Crystal & Space group & System & Method & Remark & Only stable charge state q [e] \\
\hline
cubic ordered Ga$_{0.875}$Al$_{0.125}$As & F$\bar{4}$3m, #216 & substitutional Gd on the Ga site, an ordered alloy, on the 24g site with 4 As neighbours at a mean 2.46 Å & HSE06 & - & 0.00 \\
paraguanajuatite (bismuth selenide) & - & substitutional Ce on the Bi site & HSE06 & a further charge may be stable; this method missed its lab check & 0.00 \\